Computed values

monoclinic NiPd2Rh7 (C2) was studied in HSEsol (remark: doubtful), where its average volume per atom equals 13.7 Å³ per atom. Within GGA-PBEsol, Ni incorporated on the Zn sublattice (Ni_Zn) (site 1 of 4) in orthorhombic ordered Cd0.125Zn0.875O (Amm2) (1 in 14) is found to have a M_tot per cell of 2.031 μB and a max. atomic spin moment m_s of 1.504 μB.